Sc2GaN3 (I4/mmm, No. 139) by SevenNet-0 (machine-learned potential) -> formation energy -1.33 eV per atom
Y2Ir2MgAl (Pmma, No. 51), 1/1 SL by rev-vdW-DF2 -> density of states within about 0.4 eV of the Fermi level 0.621 states/eV per atom
MgLaScO4 (P4/nmm, No. 129), 2/2 SL by MACE-MPA-0 (machine-learned potential) -> volume 12.5 Å³ per atom
SnPb3Te4 (R3m, No. 160) by HSE06 -> calculated band gap 0.41 eV